DFT results

InSbTe3 in R3m / r²SCAN / r2SCAN electronic dielectric constant 23.85
ZrSi2O6 in C2/c / r²SCAN / r2SCAN electronic dielectric constant 2.99